Computed values

Formula & Symmetry & Case & Functional & Remark & Result \\
\hline
sapphire (aluminium oxide) & - & interstitial rhodium atom (Rh$_{\mathrm{i}}$), charge 0, spin 1/2, about C1 symmetry, nucleus: O with 4 Al at 1.82 to 2.20 Å and 1 Rh at 2.10 Å, 2.1 Å from the atom with the most spin & r2SCAN on HSE06 geometries & in a test radical the isotropic part was over 25% off the all-electron value & ¹⁷O Fermi contact term -38.8 MHz; A$_{dip}$(¹⁷O) (A∥ = A$_{iso}$ + 2A_dip) -11.2 MHz \\
m-zirconium oxide & - & gallium-tantalum pair (GaZr–TaZr), charge -1, spin 1/2, about C1 symmetry, nucleus: O with 1 Ta at 2.02 Å and 2 Zr at 2.11 to 2.15 Å, 2.02 Å from the atom with the most spin & r2SCAN on HSE06 geometries & in a test radical the isotropic part was over 25% off the all-electron value & ¹⁷O Fermi contact term 0.23 MHz; A$_{dip}$(¹⁷O) (A∥ = A$_{iso}$ + 2A_dip) -2.34 MHz \\
hafnium dioxide & Pca2$_{1}$ & silicon-titanium pair (SiHf–TiHf), charge +1, spin 1/2, about C1 symmetry, nucleus: O with 1 Si at 1.83 Å and 2 Hf at 2.47 to 2.58 Å, with the most spin & DD-PBE0 on HSE06 geometries & a lower, rearranged state exists; the electron may be partly the host's own & ¹⁷O Fermi contact term -47.6 MHz; A$_{dip}$(¹⁷O) (A∥ = A$_{iso}$ + 2A_dip) -113 MHz; ¹⁷O NQCC -11.2 MHz; Voronoi spin population of the atom 0.729 electrons \\
IGZO & P2/m & substitutional vanadium on the gallium site, Ga and Zn ordered in rows, charge 0, spin 1, about Cs symmetry, nucleus: O with 1 Ga at 1.88 Å, 1 V at 1.93 Å and 1 Zn at 2.00 Å, 1.93 Å from the atom with the most spin, mean of 2 alike & PBEsol on HSE06 geometries & - & ¹⁷O Fermi contact term 1.13 MHz; A$_{dip}$(¹⁷O) (A∥ = A$_{iso}$ + 2A_dip) -2.16 MHz; ¹⁷O NQCC 4.39 MHz; Voronoi spin population of the atom 0.020 electrons \\